DFT results

Formula, Space group, Case, Theory, Result
orthorhombic GeMnNi(010) slab, #62, 5.4 Å film, r2SCAN, mean distance to the nearest neighbour 2.418 Å; distance between the film's outermost nuclei 4.208 Å; shortest distance between two atoms 2.296 Å
AsCaZn(010) slab, #12, 10.5 Å film, HSE06, mean distance to the nearest neighbour 2.655 Å; distance between the film's outermost nuclei 8.637 Å; shortest distance between two atoms 2.450 Å
Ca₂O₃Sr, #164, "sulfur-for-oxygen substitution (S_O) (next to 3 Ca and 3 Sr), 1 in 12", DD-PBE0, computed widest gap near the Fermi level 5.337 eV; computed gap between filled and empty levels 5.337 eV
BaYMnS4, P21/m, "K substituting for Ba, 1 in 4", HSE03, net spin moment of the cell 15 μB; largest spin moment on one atom 3.581 μB